First-principles data

LuGa2Al (Cmcm) / r²SCAN / phonon contribution to the resistivity at T = 300 K along the best-conducting axis 11.66 micro-ohm cm / ρ_max/ρ_min over crystal directions 2.28 / phonon-limited resistivity at 77 K from the Ziman formula (r2SCAN) 3.12 micro-ohm cm / phonon-limited temperature coefficient of resistivity α (r2SCAN, 300 K) 0.359 % per K / Drude momentum relaxation time at T = 300 K calculated with r²SCAN 11.7 fs / r2SCAN plasma frequency 4.80 eV
Cu6AlSi (Pmm2), spin-orbit: if heavy / r²SCAN / phonon contribution to the resistivity at T = 300 K along the best-conducting axis 4.39 micro-ohm cm / ρ_max/ρ_min over crystal directions 1.86 / ρph(77 K) from Ziman's formula (r2SCAN, with any SOC correction) 0.87 micro-ohm cm / phonon-limited TCR at 300 K (r2SCAN, including any SOC correction) 0.373 % per K / electron transport relaxation time τtr at 300 K (Drude model, r2SCAN, incl. any SOC correction) 14.8 fs / plasma frequency (r2SCAN, with any SOC correction) 7.26 eV
V2AlC MAX phase (P63/mmc) / GGA-PBEsol / phonon contribution to the resistivity at T = 300 K along the best-conducting axis 12.16 micro-ohm cm / ρ_max/ρ_min over crystal directions 4.01 / resistivity due to phonon scattering at 77 K, calculated with Ziman's formula 0.88 micro-ohm cm / temperature coefficient of resistivity (TCR) due to electron-phonon scattering at 300 K 0.461 % per K / Drude scattering time τ at 300 K 19.0 fs / plasma frequency (PBEsol) 3.99 eV
Rb4Au7Sn2 (R-3m) / r²SCAN / phonon contribution to the resistivity at T = 300 K along the best-conducting axis 61.23 micro-ohm cm / ρ_max/ρ_min over crystal directions 1.83 / phonon-limited resistivity at 77 K from the Ziman formula (r2SCAN) 20.26 micro-ohm cm / phonon-limited temperature coefficient of resistivity α (r2SCAN, 300 K) 0.339 % per K / Drude momentum relaxation time at T = 300 K calculated with r²SCAN 9.5 fs / r2SCAN plasma frequency 2.42 eV
HfMnCo2 (Fm-3m) / GGA-PBEsol / phonon contribution to the resistivity at T = 300 K along the best-conducting axis 13.59 micro-ohm cm / average phonon-limited current spin polarization -20 % / unsigned mean current spin polarisation with phonon scattering alone 20 % / maximum spin polarization of the phonon-limited current over all directions 20 %
Na2Ca2N (P-3m1) / GGA-PBEsol / phonon contribution to the resistivity at T = 300 K along the best-conducting axis 5.17 micro-ohm cm / ρ_max/ρ_min over crystal directions 189.88 / resistivity due to phonon scattering at 77 K, calculated with Ziman's formula 1.28 micro-ohm cm / temperature coefficient of resistivity (TCR) due to electron-phonon scattering at 300 K 0.367 % per K / Drude scattering time τ at 300 K 41.0 fs / plasma frequency (PBEsol) 3.93 eV
CrB-type YGe (Cmcm), spin-orbit: if heavy / r²SCAN / phonon contribution to the resistivity at T = 300 K along the best-conducting axis 13.93 micro-ohm cm / ρ_max/ρ_min over crystal directions 6.70 / ρph(77 K) from Ziman's formula (r2SCAN, with any SOC correction) 4.37 micro-ohm cm / phonon-limited TCR at 300 K (r2SCAN, including any SOC correction) 0.360 % per K / electron transport relaxation time τtr at 300 K (Drude model, r2SCAN, incl. any SOC correction) 11.6 fs / plasma frequency (r2SCAN, with any SOC correction) 3.86 eV
Zr2SiS2 (P4/nmm), spin-orbit: if heavy / r²SCAN / phonon contribution to the resistivity at T = 300 K along the best-conducting axis 25.17 micro-ohm cm / ρ_max/ρ_min over crystal directions 64.41 / ρph(77 K) from Ziman's formula (r2SCAN, with any SOC correction) 6.08 micro-ohm cm / phonon-limited TCR at 300 K (r2SCAN, including any SOC correction) 0.365 % per K / electron transport relaxation time τtr at 300 K (Drude model, r2SCAN, incl. any SOC correction) 6.6 fs / plasma frequency (r2SCAN, with any SOC correction) 4.46 eV
Na5Ca2LaN2 (P3m1), spin-orbit: if heavy / r²SCAN / phonon contribution to the resistivity at T = 300 K along the best-conducting axis 4.95 micro-ohm cm / ρ_max/ρ_min over crystal directions 167.12 / ρph(77 K) from Ziman's formula (r2SCAN, with any SOC correction) 1.35 micro-ohm cm / phonon-limited TCR at 300 K (r2SCAN, including any SOC correction) 0.359 % per K / electron transport relaxation time τtr at 300 K (Drude model, r2SCAN, incl. any SOC correction) 39.7 fs / plasma frequency (r2SCAN, with any SOC correction) 4.08 eV
Y2Zn15Al2 (R-3m) / GGA-PBEsol / phonon contribution to the resistivity at T = 300 K along the best-conducting axis 12.16 micro-ohm cm / ρ_max/ρ_min over crystal directions 1.51 / resistivity due to phonon scattering at 77 K, calculated with Ziman's formula 2.63 micro-ohm cm / temperature coefficient of resistivity (TCR) due to electron-phonon scattering at 300 K 0.358 % per K / Drude scattering time τ at 300 K 17.4 fs / plasma frequency (PBEsol) 4.24 eV
Hf2Co7 (Fmmm) / GGA-PBEsol / phonon contribution to the resistivity at T = 300 K along the best-conducting axis 32.20 micro-ohm cm / average phonon-limited current spin polarization 82 % / unsigned mean current spin polarisation with phonon scattering alone 82 % / maximum spin polarization of the phonon-limited current over all directions 84 %
Ru6Ag7Ge2Si3 (P4/mmm), spin-orbit: if heavy / r²SCAN / phonon contribution to the resistivity at T = 300 K along the best-conducting axis 7.39 micro-ohm cm / ρ_max/ρ_min over crystal directions 54.98 / ρph(77 K) from Ziman's formula (r2SCAN, with any SOC correction) 1.79 micro-ohm cm / phonon-limited TCR at 300 K (r2SCAN, including any SOC correction) 0.362 % per K / electron transport relaxation time τtr at 300 K (Drude model, r2SCAN, incl. any SOC correction) 14.4 fs / plasma frequency (r2SCAN, with any SOC correction) 5.56 eV
TiGaSi (Cmcm), spin-orbit: if heavy / r²SCAN / phonon contribution to the resistivity at T = 300 K along the best-conducting axis 16.39 micro-ohm cm / ρ_max/ρ_min over crystal directions 1.94 / ρph(77 K) from Ziman's formula (r2SCAN, with any SOC correction) 2.06 micro-ohm cm / phonon-limited TCR at 300 K (r2SCAN, including any SOC correction) 0.394 % per K / electron transport relaxation time τtr at 300 K (Drude model, r2SCAN, incl. any SOC correction) 11.8 fs / plasma frequency (r2SCAN, with any SOC correction) 4.55 eV
Sr4O3 (R-3m), spin-orbit: if heavy / r²SCAN / phonon contribution to the resistivity at T = 300 K along the best-conducting axis 40.31 micro-ohm cm / ρ_max/ρ_min over crystal directions 420.93 / ρph(77 K) from Ziman's formula (r2SCAN, with any SOC correction) 8.96 micro-ohm cm / phonon-limited TCR at 300 K (r2SCAN, including any SOC correction) 0.376 % per K / electron transport relaxation time τtr at 300 K (Drude model, r2SCAN, incl. any SOC correction) 31.0 fs / plasma frequency (r2SCAN, with any SOC correction) 1.62 eV
Sr2C12HF (P-6m2) / r²SCAN / phonon contribution to the resistivity at T = 300 K along the best-conducting axis 5.70 micro-ohm cm
Fe2Ni3Al (Cmmm) / GGA-PBEsol / phonon contribution to the resistivity at T = 300 K along the best-conducting axis 6.98 micro-ohm cm / average phonon-limited current spin polarization 56 % / unsigned mean current spin polarisation with phonon scattering alone 56 % / maximum spin polarization of the phonon-limited current over all directions 75 %
Cs6SBr (C2/m) / r²SCAN / phonon contribution to the resistivity at T = 300 K along the best-conducting axis 23.48 micro-ohm cm
Co7Pt (P-6m2) / GGA-PBEsol / phonon contribution to the resistivity at T = 300 K along the best-conducting axis 3.78 micro-ohm cm / average phonon-limited current spin polarization 89 % / unsigned mean current spin polarisation with phonon scattering alone 89 % / maximum spin polarization of the phonon-limited current over all directions 94 %
FeNiPt (P3_112) / GGA-PBEsol / phonon contribution to the resistivity at T = 300 K along the best-conducting axis 4.28 micro-ohm cm / average phonon-limited current spin polarization 98 % / unsigned mean current spin polarisation with phonon scattering alone 98 % / maximum spin polarization of the phonon-limited current over all directions 99 %
Fe5Co4Al (R-3m) / GGA-PBEsol / phonon contribution to the resistivity at T = 300 K along the best-conducting axis 4.22 micro-ohm cm / average phonon-limited current spin polarization 87 % / unsigned mean current spin polarisation with phonon scattering alone 87 % / maximum spin polarization of the phonon-limited current over all directions 89 %
Ti2AlC MAX phase / GGA-PBEsol / phonon contribution to the resistivity at T = 300 K along the best-conducting axis 8.38 micro-ohm cm / ρ_max/ρ_min over crystal directions 4.10 / resistivity due to phonon scattering at 77 K, calculated with Ziman's formula 0.67 micro-ohm cm / temperature coefficient of resistivity (TCR) due to electron-phonon scattering at 300 K 0.448 % per K / Drude scattering time τ at 300 K 30.1 fs / plasma frequency (PBEsol) 3.81 eV
RhBi3 (Pnma) / r²SCAN / phonon contribution to the resistivity at T = 300 K along the best-conducting axis 53.43 micro-ohm cm / ρ_max/ρ_min over crystal directions 2.58 / phonon-limited resistivity at 77 K from the Ziman formula (r2SCAN) 19.75 micro-ohm cm / phonon-limited temperature coefficient of resistivity α (r2SCAN, 300 K) 0.340 % per K / Drude momentum relaxation time at T = 300 K calculated with r²SCAN 5.3 fs / r2SCAN plasma frequency 3.26 eV
Ca3Al2Ge2 (Immm) / r²SCAN / phonon contribution to the resistivity at T = 300 K along the best-conducting axis 31.70 micro-ohm cm / ρ_max/ρ_min over crystal directions 11.65 / phonon-limited resistivity at 77 K from the Ziman formula (r2SCAN) 7.33 micro-ohm cm / phonon-limited temperature coefficient of resistivity α (r2SCAN, 300 K) 0.366 % per K / Drude momentum relaxation time at T = 300 K calculated with r²SCAN 14.6 fs / r2SCAN plasma frequency 2.62 eV
LuCo2Si2 (I4/mmm) / r²SCAN / phonon contribution to the resistivity at T = 300 K along the best-conducting axis 7.77 micro-ohm cm / ρ_max/ρ_min over crystal directions 2.06 / phonon-limited resistivity at 77 K from the Ziman formula (r2SCAN) 1.42 micro-ohm cm / phonon-limited temperature coefficient of resistivity α (r2SCAN, 300 K) 0.398 % per K / Drude momentum relaxation time at T = 300 K calculated with r²SCAN 23.7 fs / r2SCAN plasma frequency 4.18 eV
Dy2MgGe2 (P4/mbm) / GGA-PBEsol / phonon contribution to the resistivity at T = 300 K along the best-conducting axis 31.27 micro-ohm cm / ρ_max/ρ_min over crystal directions 1.52 / resistivity due to phonon scattering at 77 K, calculated with Ziman's formula 6.64 micro-ohm cm / temperature coefficient of resistivity (TCR) due to electron-phonon scattering at 300 K 0.358 % per K / Drude scattering time τ at 300 K 16.2 fs / plasma frequency (PBEsol) 2.73 eV
CaAg4Al8Si (P4mm) / r²SCAN / phonon contribution to the resistivity at T = 300 K along the best-conducting axis 12.52 micro-ohm cm
CaCoGa2Al4 (P4/mmm) / r²SCAN / phonon contribution to the resistivity at T = 300 K along the best-conducting axis 12.40 micro-ohm cm / ρ_max/ρ_min over crystal directions 1.64 / phonon-limited resistivity at 77 K from the Ziman formula (r2SCAN) 1.70 micro-ohm cm / phonon-limited temperature coefficient of resistivity α (r2SCAN, 300 K) 0.385 % per K / Drude momentum relaxation time at T = 300 K calculated with r²SCAN 13.4 fs / r2SCAN plasma frequency 5.06 eV
Sr9O7 (P-3m1), spin-orbit: if heavy / r²SCAN / phonon contribution to the resistivity at T = 300 K along the best-conducting axis 42.91 micro-ohm cm / ρ_max/ρ_min over crystal directions 342.30 / ρph(77 K) from Ziman's formula (r2SCAN, with any SOC correction) 9.61 micro-ohm cm / phonon-limited TCR at 300 K (r2SCAN, including any SOC correction) 0.375 % per K / electron transport relaxation time τtr at 300 K (Drude model, r2SCAN, incl. any SOC correction) 31.0 fs / plasma frequency (r2SCAN, with any SOC correction) 1.57 eV
Sc3B3N (P-3m1) / GGA-PBEsol / phonon contribution to the resistivity at T = 300 K along the best-conducting axis 11.19 micro-ohm cm / ρ_max/ρ_min over crystal directions 9.42 / resistivity due to phonon scattering at 77 K, calculated with Ziman's formula 0.47 micro-ohm cm / temperature coefficient of resistivity (TCR) due to electron-phonon scattering at 300 K 0.530 % per K / Drude scattering time τ at 300 K 24.0 fs / plasma frequency (PBEsol) 3.58 eV
C15 ZrFe2 / GGA-PBEsol / phonon contribution to the resistivity at T = 300 K along the best-conducting axis 25.84 micro-ohm cm / average phonon-limited current spin polarization 38 % / unsigned mean current spin polarisation with phonon scattering alone 38 % / maximum spin polarization of the phonon-limited current over all directions 38 %
CaY2Cu15 (P6/mmm), spin-orbit: if heavy / r²SCAN / phonon contribution to the resistivity at T = 300 K along the best-conducting axis 6.49 micro-ohm cm / ρ_max/ρ_min over crystal directions 2.09 / ρph(77 K) from Ziman's formula (r2SCAN, with any SOC correction) 1.69 micro-ohm cm / phonon-limited TCR at 300 K (r2SCAN, including any SOC correction) 0.357 % per K / electron transport relaxation time τtr at 300 K (Drude model, r2SCAN, incl. any SOC correction) 15.5 fs / plasma frequency (r2SCAN, with any SOC correction) 5.63 eV
Hf2GaC (P6_3/mmc) / r²SCAN / phonon contribution to the resistivity at T = 300 K along the best-conducting axis 14.07 micro-ohm cm / ρ_max/ρ_min over crystal directions 5.25 / phonon-limited resistivity at 77 K from the Ziman formula (r2SCAN) 3.36 micro-ohm cm / phonon-limited temperature coefficient of resistivity α (r2SCAN, 300 K) 0.371 % per K / Drude momentum relaxation time at T = 300 K calculated with r²SCAN 13.9 fs / r2SCAN plasma frequency 4.27 eV